Computed values

Calculations on Li7Mn4RhO12 (space group C2) with DFT-r2SCAN yield a formation energy of -2.13 eV per atom.

Calculations on cubic BaFeO₃ (space group No. 221) (spins ferromagnetic) with DFT-r2SCAN yield a formation energy of -2.22 eV per atom.